CaPd$_7$ (Fm-3m, cubic) was studied in r2SCAN, where its net moment equals 0.00 μB/atom.
ScAsO$_3$ (R3m, rhombohedral) was studied in HSE06, where its net moment equals 0.00 μB/atom.
Within r2SCAN, Ca$_2$Pd$_7$ZnP$_3$ (I-4m2, tetragonal) is found to have a net moment of 0.00 μB/atom.
L12 MnNi$_3$ (Pm-3m, cubic) was studied in OFR2, where its net moment equals 1.26 μB/atom. In experiments on MnNi3 (Pm-3m), the saturation moment per atom is 1.015 μB (ordered, annealed 3 weeks at 470 C, extrapolated to infinite field and 0 K, specific magnetization).
Within r2SCAN, Zn35CrO36 (P3m1) is found to have a net moment of 0.04 μB/atom.
Within r2SCAN, Li$_4$Sn$_3$O$_8$ (P4$_1$32, cubic) is found to have a net moment of 0.00 μB/atom.
Within r2SCANh, La$_{24}$In$_7$AlO$_{48}$ (Cm, monoclinic) is found to have a net moment of 0.00 μB/atom.
Zr2Ir3Si5 (Ibam) was studied in r2SCAN, where its net moment equals 0.00 μB/atom.